Computed values

CuTlO2 in R-3m
functional: HISS
lowest Γ-point phonon frequency excluding acoustic modes (imaginary reported as negative): 113.2 cm⁻¹

Sc2CS in R3m, +2% biaxial strain in the (0001) plane
functional: PBEsol
lowest Γ-point phonon frequency excluding acoustic modes (imaginary reported as negative): 204.8 cm⁻¹

Ti2Mo2S5Te3 in P3m1, +1.5% uniaxial strain along [1-100]
functional: rVV10
lowest Γ-point phonon frequency excluding acoustic modes (imaginary reported as negative): 13.51 cm⁻¹

Zr2PbGeS6Se2 in Cm, +1% biaxial strain in the (100) plane
functional: PET-MAD-S 1.6+D3(BJ) (machine-learned potential)
lowest Γ-point phonon frequency excluding acoustic modes (imaginary reported as negative): 30.34 cm⁻¹